Computed values

monocation [Mn(CH₂N₅)(H₂O)₅]⁺ in water solution, octahedral, sextet, ligand bound by 1 ring N; ligand, in any protonation state: 5-aminotetrazolate by ωB97M-V/SMD//B3LYP-D4 with no outer waters -> Mn–N(ring) Wiberg bond index 0.20, minimum Mn–water Wiberg bond order 0.14, highest WBI among the Mn–H2O bonds 0.16